First-principles data

With DFT (PBEsol), we obtain for orthorhombic LaCuHf2N4 in Cmcm, orthorhombic a bulk modulus of 209 GPa.

Calculations on a neutral Sb vacancy (site 2 of 3) in Ga8PAs4Sb3 in R3m (48-atom cell, from the pure elements) with PET-OMat-S (machine-learned potential) yield a defect formation energy of 1.81 eV.

With OFR2, we obtain for MgZr3 in Fmmm a volume of 22.0 Å³/atom.

With HSE06 hybrid DFT, we obtain for the As_Fe defect in Heusler MnFe2Si (1 in 16) (remark: doubtful: it includes the strain energy of another functional's geometry) a substitution energy of -1.67 eV.

Calculations on cubic Fe9Se8 in Fm-3m, cubic with SevenNet-l3i5 (machine-learned potential) yield an energy of formation of -0.15 eV/atom.

Calculations on the Nb_Pt defect in 1T-PtS2 (1 in 9) with r2SCAN+rVV10 yield a net spin moment of the cell of 1 μB and a largest spin moment on one atom of 0.479 μB.

Calculations on monoclinic ScAg3As2O7N in Cm, monoclinic (far pair) with DFT (PBEsol) yield a net spin moment of the cell of 1.996 μB and a largest spin moment on one atom of 0.455 μB.

Calculations on the (11-20) face of trigonal Ru5Co3 in P3m1, trigonal (6.6 Å film) with r2SCAN meta-GGA (remark: doubtful) yield a work function of 4.38 eV.

Calculations on hexagonal LaPt4Ga6 in P-6m2, hexagonal with HSE06 hybrid DFT yield a calculated band gap of 0.00 eV.

Calculations on a neutral Zn-on-Mg antisite in Sr5MgZn2 in Fmmm (32-atom cell) with r2SCAN meta-GGA yield a mean outward shift of the defect site's first shell of neighbours of -0.065 Å and a largest shift of a host atom of 0.116 Å.

With HSE06+D3(BJ), we obtain for the Bi_Se defect (site 2 of 5) in trigonal Pt5SSe5Te4 in P3m1, trigonal (1 in 15) a density of states within about 0.4 eV of the Fermi level of 0.235 states/eV per atom.

Calculations on the neutral V_Al defect (site 1 of 2) in trigonal WAlN2 in P3m1, trigonal (32-atom cell) with HSE06 hybrid DFT yield a density of states within about 0.4 eV of the Fermi level of 0.211 states/eV per atom.

Calculations on the neutral Ge_Sn defect in trigonal ordered Sn0.125Ge0.125Si0.75 in P3m1, trigonal (32-atom cell) with DFT (PBEsol) yield a density of states within about 0.4 eV of the Fermi level of 0.089 states/eV per atom.

Calculations on orthorhombic Lu3ScCS3 in Amm2, orthorhombic with PET-OMAD-S (machine-learned potential) yield an energy of formation of -1.60 eV/atom.

Calculations on tetragonal Ta2Pd9Ni in P4/mmm, tetragonal with r2SCAN+rVV10 yield a density of states within about 0.4 eV of the Fermi level of 0.352 states/eV per atom, a spin polarisation near the Fermi level of -36.41 % and a largest spin moment on one atom of 1.182 μB.

Calculations on Sc substituting for Ti in TiRhAs in Pnma (1 in 8) with HSE06 hybrid DFT yield a density of states within about 0.4 eV of the Fermi level of 0.309 states/eV per atom.

With r2SCAN+SOC, we obtain for the (110) face of tetragonal TaPt8 in I4/mmm, tetragonal (17.7 Å film) (remark: doubtful: it includes the strain energy of another functional's geometry) a surface energy of 1.88 J/m2.

Calculations on the Ni_Cr defect in tetragonal Zr2CrZn in P4/mmm, tetragonal (1 in 8) with BEEF-vdW yield a density of states within about 0.4 eV of the Fermi level of 1.001 states/eV per atom, a spin polarisation near the Fermi level of -31.41 %, a net spin moment of the cell of 10.88 μB and a largest spin moment on one atom of 2.299 μB.

With PET-OMat-S (machine-learned potential), we obtain for the Ca_Na defect (12-fold site) in triclinic Na2Ge3P3 in P-1, triclinic (1 in 8) a substitution energy of -0.96 eV.

With r2SCAN meta-GGA, we obtain for the Na_Sn defect in L21 MnCo2Sn (1 in 8) a lattice constant a of 5.947 Å, a mean distance from the doped site to its 8 nearest neighbours of 2.596 Å and a change in volume per atom of -0.178 %.

With BEEF-vdW, we obtain for Fe2PtCo4Ni2 in C2/m a calculated band gap of 0.00 eV.

Calculations on the (11-20) face of rhombohedral MgNi4P2 in R-3m, rhombohedral (3.8 Å film) with DFT-LDA yield a density of states within about 0.2 eV of the Fermi level of 0.584 states/eV per atom.

Calculations on the Sn_Tl defect (6-fold site) in orthorhombic Nb2Tl5S4Cl9 in Immm, orthorhombic (1 in 10) with HSE06 hybrid DFT yield a substitution energy of 2.21 eV.

Calculations on Y2CoIn in Cmcm with vdW-DF2 yield a density of states within about 0.4 eV of the Fermi level of 0.832 states/eV per atom.

With MS2, we obtain for the N_O defect (2-fold site) in orthorhombic MnSeO4 in Pnma, orthorhombic (6.25% N) (remark: not the ground state) a calculated widest gap near the Fermi level of 0.723 eV and a calculated gap between filled and empty levels of 0.723 eV.

Calculations on the (110) face of tetragonal V3Mn2Co in P4/mmm, tetragonal (4.0 Å film) with r2SCAN meta-GGA (remark: doubtful) yield a density of states within about 0.2 eV of the Fermi level of 0.893 states/eV per atom, a spin polarisation near the Fermi level of -28.35 % and a largest spin moment on one atom of 2.441 μB.

Calculations on a sheet of Tl2HfSe3 in P21/m (2 layers) with HISS+SOC yield a calculated smallest direct gap of 1.437 eV.

Calculations on the (10-10) face of hexagonal La3Au2Ag3 in P-62m, hexagonal (19.3 Å film) with HSE06 hybrid DFT (remark: doubtful) yield a density of states within about 0.2 eV of the Fermi level of 0.583 states/eV per atom.

With SCAN+rVV10, we obtain for In substituting for Al in K2H2AlOF5 in Cmcm (1 in 4) (remark: doubtful: it includes the strain energy of another functional's geometry) a substitution energy of 5.10 eV.

Calculations on the (001) face of monoclinic Pt7Ag4 in C2/m, monoclinic (13.4 Å film) with r2SCAN+SOC (remark: doubtful: it includes the strain energy of another functional's geometry) yield a surface energy of 1.64 J/m2.

With HSE06 hybrid DFT, we obtain for the (11-20) surface of RbHgTlCl6 in P312 (10.2 Å film) (remark: doubtful: it includes the strain energy of another functional's geometry) a surface energy of 0.08 J/m2.

With DFT-LDA, we obtain for orthorhombic Be2Cu4SiGeSe8 in Imm2, orthorhombic a density of states within about 0.4 eV of the Fermi level of 0.276 states/eV per atom.